Within DFT (PBEsol), YGaI in P$\bar{3}$m1 is found to have a λ × mean-squared phonon energy of 55 meV² and a logarithmic average phonon frequency ω$_{log}$ of 13.7 meV.